Crystal & System & Method & Zero-point energy [eV] \\
\hline
gaseous GeMeEt⁻ & doublet, anion of: ethyl(methyl)germanium & ωB97X-D3(BJ) & 2.697 \\
gaseous SnMe2Et & name: ethyldimethyltin & ωB97X-D3(BJ) & 3.726 \\
gaseous Fe(CO)3(PH3)⁻ & doublet, anion of: tricarbonyl(phosphine)iron & ωB97X-D3(BJ) & 1.413 \\
gaseous CH2I⁺ & singlet, cation of: iodomethyl radical & ωB97X-D3(BJ) & 0.657 \\